{"compound": "NaH4I", "space_group": "Immm, No. 71", "method": "r²SCAN+SOC", "valence-band spin splitting Δv [meV]": 0.00, "spin-splitting parameter α of the valence band [eV Å]": 0.00, "conduction-band spin splitting [meV]": 0.00, "spin-splitting parameter α of the conduction band [eV Å]": 0.00}
{"compound": "Hf3Zr3FeSn2", "space_group": "P-62m, No. 189", "method": "r2SCAN meta-GGA", "Hf 5d contribution to N(EF) in states per eV per Hf atom": 0.75, "Zr 4d contribution to N(EF) in states per eV per Zr atom": 0.96, "Fe 3d contribution to N(EF) in states per eV per Fe atom": 0.72, "Sn 5s contribution to N(EF) in states per eV per Sn atom": 0.008, "Sn 5p contribution to N(EF) in states per eV per Sn atom": 0.19}
{"compound": "HfNb2Zn6", "space_group": "R-3m", "method": "r2SCAN meta-GGA", "volume-normalised absorption cross-section of a small spherical particle in water over 400–700 nm [μm²/μm³]": 15, "volume-normalised absorption cross-section of a small spherical particle in water over 700–1350 nm [μm²/μm³]": 4.7}
{"compound": "Pu2Os3Si", "space_group": "R-3m, No. 166", "method": "r2SCAN meta-GGA", "atomic volume [Å³/atom]": 17.4}
{"compound": "Cu2Au7", "space_group": "P-62m, No. 189", "method": "r2SCAN meta-GGA", "volume-normalised absorption cross-section of a small spherical particle in water over 400–700 nm [μm²/μm³]": 28, "volume-normalised absorption cross-section of a small spherical particle in water over 700–1350 nm [μm²/μm³]": 1.9}
{"compound": "InGaUCl6", "space_group": "P-31c, No. 163", "method": "r²SCAN+U", "atomic volume [Å³/atom]": 33.9}
{"compound": "Hf3Cu2Ge3", "space_group": "Cmcm, No. 63", "method": "r2SCAN meta-GGA", "atomic volume [Å³/atom]": 16.4}
{"compound": "BrF3", "space_group": "Cmc2_1, No. 36", "method": "r²SCAN+rVV10", "average Bader charge of Br [e]": 1.60, "average Bader charge of F [e]": -0.53}